Compound & Space group & System & experimental value & Method & Remark & Formation energy [eV per atom] \\
\hline
MoNiAs & P-62m & - & - & DFT-HSE06 & doubtful: it includes the strain energy of another functional's geometry & -0.26 \\
LaCaAsSe & R3m, No. 160 & - & - & optB88-vdW & doubtful: it includes the strain energy of another functional's geometry & -1.85 \\
Ti3GaC & P4/mbm & - & - & MACE-MPA-0 (machine-learned potential) & - & -0.65 \\
TiRuFeAl & F-43m & - & - & DFT-PBEsol & - & -0.60 \\
Ca2ScAgTe4 & P2/m & - & - & PET-OMAD-S (machine-learned potential) & - & -1.14 \\
InGa4Bi & P6/mmm & - & - & vdW-DF3-opt2 & doubtful: it includes the strain energy of another functional's geometry & 0.07 \\
Zr6IrSb2 & P-62m & - & - & DFT-r2SCAN & - & -0.80 \\
ZnRbI$_{3}$ & C2/m, No. 12 & - & - & DFT-HSE06 & - & -1.19 \\
Pb$_{8}$SeS$_{5}$Te$_{2}$ & Fmm2, No. 42 & - & - & PET-OMat-S (machine-learned potential) & - & -0.48 \\
YSc8 & I4/mmm & - & - & WC & doubtful: it includes the strain energy of another functional's geometry & 0.07 \\
Sn$_{4}$MoS$_{10}$ & C2/m, No. 12 & - & - & SevenNet-0 (machine-learned potential) & doubtful: it includes the strain energy of another functional's geometry & -0.43 \\
AlAu & P4/nmm, No. 129 & - & AlAu (β): formation enthalpy = -77.4 kJ/mol, or -0.401 eV/atom & WC & - & -0.43 \\
CaLa2Ag2Al7 & R3m & - & - & DFT-r2SCAN & - & -0.45 \\
RbCsSb2S4 & #5 & - & - & vdW-DF-C09 & doubtful: it includes the strain energy of another functional's geometry & -0.90 \\
YAuSi & P-6m2 & - & - & DFT (LDA) & doubtful: it includes the strain energy of another functional's geometry & -0.89 \\
SnTa$_{2}$HfSe$_{8}$ & P2/m, No. 10 & 2D sheet, 1 layer & - & DFT (LDA) & doubtful: it includes the strain energy of another functional's geometry & -0.73 \\
NiCo$_{2}$TiSi$_{2}$ & P2$_{1}$/m, No. 11 & - & - & mBEEF & doubtful: it includes the strain energy of another functional's geometry & -0.60 \\
AgNCO & R-3 & - & - & DFT (LDA) & doubtful: it includes the strain energy of another functional's geometry & 0.26 \\
ZnHgMg$_{2}$Se$_{3}$S & Cm, No. 8 & - & - & DFT-PBEsol & - & -0.84 \\
GaInAgLa & F$\bar{4}$3m, No. 216 & - & - & DFT (LDA) & doubtful: it includes the strain energy of another functional's geometry & -0.40 \\
Sn$_{4}$Ga$_{6}$PdCuCa$_{6}$ & P$\bar{6}$2m, No. 189 & - & - & PET-MAD-S 1.6 (machine-learned potential) & - & -0.55 \\
RuTa$_{2}$ZrBa$_{4}$O$_{12}$ & R$\bar{3}$m, No. 166 & - & - & DFT-HSE06 & doubtful: it includes the strain energy of another functional's geometry & -2.93 \\
InZnLaCa & F$\bar{4}$3m, No. 216 & - & - & DFT (LDA) & doubtful: it includes the strain energy of another functional's geometry & -0.40 \\
ZnSr$_{2}$NAs & P2$_{1}$/m, No. 11 & - & - & PET-OMAD-S (machine-learned potential) & - & -0.87 \\